AsCd2SbSr (P21/m, no. 11) by r²SCAN+rVV10, averaged at 300 K -> avg. m_h* 0.21 m0
CaZn (Cmcm, no. 63) by r²SCAN -> intrinsic resistivity at 300 K 17.8 μΩ-cm
Cs2PdCl4F (Cmmm) by r²SCAN -> heat of formation -1.70 eV/atom
BKO2 (R-3c, no. 167) by r²SCAN -> theoretical density 2.40 g/cm³, energy relative to competing phases -49 meV per atom, atomization energy per atom 5.65 eV/atom; vs measured: density 2.3 g/cm³ (298 K)